- Hf4CN2 [P1], P1 order with 75% unlike pairs: HSE06 hybrid DFT (remark: doubtful: it includes the strain energy of another functional's geometry) energy per atom referenced to the C2/m atomic arrangement -22.24 meV atom⁻¹